DFT results

bilayer of ZrSSe (S-Zr-Se from the bottom) on ZrSSe (Se-Zr-S from the bottom) midway between AcB CbA and AcB AcB stacking, registry given bottom first, anions in caps | HSE06-D3(BJ) on r2SCAN+rVV10 geometries (remark: not checked against measurements; sensitive to the layer spacing, which this method didn't relax) | relative energy with respect to AcB CbA stacking: 4.12 meV per unit cell